{"formula": "Ba5Ga", "sg": "P4/mmm", "xc": "DFT-PBEsol", "lowest zone-centre optic mode frequency (negative when imaginary) [cm-1]": 23.35}
{"formula": "CdIn2SiO6", "sg": "R-3, No. 148", "xc": "PET-OMAD-S (machine-learned potential)", "V/N [A^3/atom]": 11.4}
{"formula": "Cu2SiO3", "sg": "Cmc2_1, No. 36", "case": "(100) in-plane biaxial strain of +1.6%", "xc": "rVV10", "remark": "doubtful", "unit-cell parameter a [Å]": 9.155}
{"formula": "TaNi2B2", "sg": "I4/mmm, No. 139", "xc": "rVV10", "calculated energy gap [eV]": 0.00}